Task: estimate the r²SCAN result for LaRuH5 (Immm).
Answer: ρ 5.64 g cm⁻³ and cohesive energy of the solid 3.65 eV/atom

Task: estimate the r²SCAN result for Ni16Be8Si8H (I4mm) (NM calculation).
Answer: ρ 6.49 g cm⁻³, cohesive energy of the solid 4.84 eV/atom and density of states at the Fermi energy 0.359 per eV per atom

Task: estimate the r²SCAN result for BaYPt4 (R-3m).
Answer: ρ 13.91 g cm⁻³, formation energy with respect to competing phases 30 meV atom⁻¹, cohesive energy of the solid 5.81 eV/atom and density of states at the Fermi energy 0.56 per eV per atom

Q: What does r²SCAN give for Ba2Si3O8 (dibarium trisilicate) (P2_1/c)?
A: The ρ is 3.95 g cm⁻³, the formation energy with respect to competing phases is 0 meV atom⁻¹ and the cohesive energy of the solid is 6.34 eV/atom.
When Ba2Si3O8 (P21/c) is measured, the density is 3.93 g/cm³.

Q: What does r²SCAN give for theta-alumina?
A: The ρ is 3.62 g cm⁻³, the formation energy with respect to competing phases is 21 meV atom⁻¹ and the cohesive energy of the solid is 6.43 eV/atom.
In experiments on Al2O3 (C2/m), the density is 3.56 g/cm³ (θ, monoclinic). In experiments on Al2O3 (phase not stated), the cohesive energy is 6.389 eV per atom (atomization enthalpy at 298 K, thermochemical cycle).

Task: estimate the LDA result for LiRhAl2 (Fm-3m).
Answer: ρ 5.23 g cm⁻³, formation energy with respect to competing phases -40 meV atom⁻¹ and density of states at the Fermi energy 0.36 per eV per atom

Q: What does HSE give for PbCu12Be5Ge6Se24 (C2)?
A: The ρ is 5.45 g cm⁻³ and the formation energy with respect to competing phases is 42 meV atom⁻¹.

Task: estimate the r²SCAN result for NaSr3Fe8As8 (C2/m).
Answer: ρ 5.59 g cm⁻³, formation energy with respect to competing phases 3 meV atom⁻¹, cohesive energy of the solid 3.89 eV/atom and density of states at the Fermi energy 0.35 per eV per atom

Q: What does r²SCAN give for Ag12RhWO8(PO4)2 (F23)?
A: The ρ is 6.92 g cm⁻³ and the cohesive energy of the solid is 4.04 eV/atom.

Task: estimate the r²SCAN+rVV10 result for Sr2PdO3 (Immm).
Answer: ρ 6.13 g cm⁻³, formation energy with respect to competing phases -39 meV atom⁻¹ and cohesive energy of the solid 5.15 eV/atom
Experiment gives it a density of 6.06 g/cm³ (X-ray density, X-ray powder diffraction).

Q: What does GGA-PBEsol give for Hf10Ga3PbSnC6 (P3m1)?
A: The ρ is 11.77 g cm⁻³, the formation energy with respect to competing phases is 36 meV atom⁻¹ and the density of states at the Fermi energy is 0.23 per eV per atom.

Task: estimate the r²SCAN+U+rVV10 result for LiCa2Mg12Ni4AlO20 (C2/m).
Answer: ρ 4.19 g cm⁻³ and formation energy with respect to competing phases 48 meV atom⁻¹